At the r2SCAN molecular dynamics level, one impact of a neutral 25 eV Ar atom on α-quartz SiO2(0001) with 9.7 geminal silanols per nm², after adding 5.6 HCl per nm² (incident along the normal, on a line that passes 1.41 Å from Cl 2.6 Å above the top and 1.92 Å from H 2.7 Å above the top, slab at 0 K) (remark: the total energy wasn't well conserved; one trajectory, not a mean) shows a kinetic energy of the atoms that stay (at the run's end, after 539 fs) of 3.23 eV, a gain in potential energy (at the run's end, after 539 fs) of 4.10 eV and an energy carried off by the damping that stands for the surrounding solid (at the run's end, after 539 fs) of 16.61 eV.